According to DFT (r2SCAN), MgIn(BO₃)₂ [R-3] has a saturation magnetic polarisation J_s of 0.12 T and an electron spin polarisation at ε_F of -100 %.
According to DFT (r2SCAN), CoPt2Zn [I4/mmm] has a saturation magnetic polarisation J_s of 0.49 T and an electron spin polarisation at ε_F of -30 %.
According to DFT (r2SCAN), Fr2AmF8 [I4/mmm] has a saturation magnetic polarisation J_s of 0.12 T.
According to r2SCAN+rVV10, Cr₄GeTe₈ [F-43m] has a saturation magnetic polarisation J_s of 0.37 T and an electron spin polarisation at ε_F of 49 %.
At the DFT (r2SCAN) level, EuH₂ [Pnma] shows a saturation magnetic polarisation J_s of 2.04 T.
At the DFT (r2SCAN) level, LiAg₃Ir₂O₆ [C2/m] shows a saturation magnetic polarisation J_s of 0.15 T and an electron spin polarisation at ε_F of -100 %.
According to DFT (r2SCAN), Co₂NiPd [P4/nmm] has a saturation magnetic polarisation J_s of 1.20 T and an electron spin polarisation at ε_F of -63 %.
According to DFT (r2SCAN), Sc₃NpS₆ [P2₁/m] has a saturation magnetic polarisation J_s of 0.23 T.
According to DFT (r2SCAN), HfVCo₄ [F-43m] has a saturation magnetic polarisation J_s of 1.08 T and an electron spin polarisation at ε_F of -65 %.
At the DFT (r2SCAN) level, Cu2V7S12 [P-1] shows a saturation magnetic polarisation J_s of 0.44 T and an electron spin polarisation at ε_F of 100 %.
At the DFT (r2SCAN) level, AmZr₂F₁₂ [C2/m] shows a saturation magnetic polarisation J_s of 0.30 T.
According to DFT (r2SCAN), Ce₂TcNi₃Si₄ [P-4m2] has a saturation magnetic polarisation J_s of 0.12 T and an electron spin polarisation at ε_F of 33 %.